First-principles data

rhombohedral PbGa (R-3m, no. 166) / PBE / density of states within about 0.2 eV of the Fermi level: 0.453 states/eV per atom / mean Fermi velocity: 12.04 10⁵ m/s
osbornite (TiN), (001) in-plane biaxial strain of +2% / PBE / density of states within about 0.2 eV of the Fermi level: 0.447 states/eV per atom / mean Fermi velocity: 6.735 10⁵ m/s / energy relative to the unstrained cell: 13.85 meV/atom / mean in-plane stress, positive in tension: 11.67 GPa
tetragonal CSi3 (P-4m2, no. 115), shear strain of +1.5% between the [100] and [001] directions / PBE / density of states within about 0.2 eV of the Fermi level: 0.113 states/eV per atom / energy relative to the unstrained cell: 1.155 meV/atom / shear stress: 1.627 GPa
MoReS4 (P-6m2), at 2 GPa / LDA / density of states within about 0.2 eV of the Fermi level: 0.509 states/eV per atom / largest spin moment on one atom: 0.000 μB
MoAl3 (P4/mmm) / r²SCAN / density of states within about 0.2 eV of the Fermi level: 0.441 states/eV per atom / mean Fermi velocity: 6.390 10⁵ m/s
rhombohedral Sn2Au3Pd3 (R-3m, no. 166) / PBE / density of states within about 0.2 eV of the Fermi level: 0.426 states/eV per atom
hexagonal ReVS4 (P-6m2, no. 187), (0001) in-plane biaxial strain of -1.5% / PBE+D3(BJ) / density of states within about 0.2 eV of the Fermi level: 0.800 states/eV per atom / energy relative to the unstrained cell: 3.558 meV/atom / mean in-plane stress, positive in tension: -2.709 GPa
CsCl-type YMg / r²SCAN / density of states within about 0.2 eV of the Fermi level: 1.136 states/eV per atom / mean Fermi velocity: 3.570 10⁵ m/s
L1₁-ordered CuPt / SCAN / density of states within about 0.2 eV of the Fermi level: 0.393 states/eV per atom / mean Fermi velocity: 7.873 10⁵ m/s
trigonal WNbSe3Te (P3m1, no. 156), (0001) in-plane biaxial strain of +1.5% / r2SCAN+rVV10 / density of states within about 0.2 eV of the Fermi level: 0.512 states/eV per atom / energy relative to the unstrained cell: 5.967 meV/atom / mean in-plane stress, positive in tension: 2.810 GPa
hexagonal Ti4SiPd (P-6m2, no. 187) / PBE (remark: doubtful) / density of states within about 0.2 eV of the Fermi level: 0.929 states/eV per atom
orthorhombic ordered W0.25Mo0.75 (Cmmm, no. 65), -3% [010] uniaxial strain / r²SCAN / density of states within about 0.2 eV of the Fermi level: 0.555 states/eV per atom / uniaxial stress, positive in tension: -9.192 GPa
monoclinic SnNbS4 (C2/m, no. 12) / PBE / density of states within about 0.2 eV of the Fermi level: 0.421 states/eV per atom
orthorhombic Mo2Nb3CN4 (Amm2, no. 38) / RPBE / density of states within about 0.2 eV of the Fermi level: 0.218 states/eV per atom
hexagonal CrNbN2 (P-6m2, no. 187) / MS2 / density of states within about 0.2 eV of the Fermi level: 0.480 states/eV per atom / mean Fermi velocity: 1.862 10⁵ m/s / spin polarisation near the Fermi level: 80.02 % / largest spin moment on one atom: 0.950 μB
rhombohedral GeSb2Se2Te2 (R-3m, no. 166) / PBEsol / density of states within about 0.2 eV of the Fermi level: 0.434 states/eV per atom
tetragonal Al2CoIr (P4/mmm, no. 123), +2.4% [100] uniaxial strain / LDA / density of states within about 0.2 eV of the Fermi level: 0.367 states/eV per atom / mean Fermi velocity: 3.516 10⁵ m/s / largest spin moment on one atom: 0.000 μB
trigonal ordered ZrSe0.5Te1.5 (P3m1, no. 156) / PBE+D2 / density of states within about 0.2 eV of the Fermi level: 0.301 states/eV per atom
TiNiGeV (Pmn21) / optB88-vdW / density of states within about 0.2 eV of the Fermi level: 1.076 states/eV per atom
rhombohedral Hf2Ti2ZrN5 (R3m, no. 160), constrained to the ZrTi2Nb2N5 lattice / PBEsol / density of states within about 0.2 eV of the Fermi level: 0.331 states/eV per atom
orthorhombic Ga2Fe3Mn3 (Amm2, no. 38), (010) in-plane biaxial strain of -1.5% / PBEsol (remark: doubtful) / density of states within about 0.2 eV of the Fermi level: 1.012 states/eV per atom / energy relative to the unstrained cell: 13.51 meV/atom
tetragonal SiGa (I-4m2, no. 119) / WC / density of states within about 0.2 eV of the Fermi level: 0.437 states/eV per atom / mean Fermi velocity: 11.54 10⁵ m/s
tetragonal NbO2 (I41/amd, no. 141), +3% [001] uniaxial strain / PBEsol / density of states within about 0.2 eV of the Fermi level: 0.257 states/eV per atom / energy relative to the unstrained cell: 8.046 meV/atom / uniaxial stress, positive in tension: 7.585 GPa
ZrSiTe (P4/nmm) / LDA (remark: doubtful) / density of states within about 0.2 eV of the Fermi level: 0.153 states/eV per atom